Calculated properties

Ti8C5 (R-3m) / r²SCAN (remark: the crystal is unstable) / energy released upon reaction with solid Ni: 1.53 eV per Ni atom
rhombohedral Al2Ti5N3 (R-3m, rhombohedral) / r²SCAN (remark: the crystal is unstable) / energy released upon reaction with solid Ni: 1.11 eV per Ni atom
rhombohedral ordered Ta0.5Nb0.5C (R-3m, rhombohedral) / r²SCAN (remark: the crystal is unstable) / energy released upon reaction with solid Ni: 0.15 eV per Ni atom
tetragonal Ba6Ga2O8(O2) (I4/m, tetragonal) / r²SCAN (remark: the crystal is unstable) / energy released upon reaction with solid Ni: 3.15 eV per Ni atom
cubic La2O (Fd-3m, cubic) / r²SCAN (remark: the crystal is unstable) / energy released upon reaction with solid Ni: 1.64 eV per Ni atom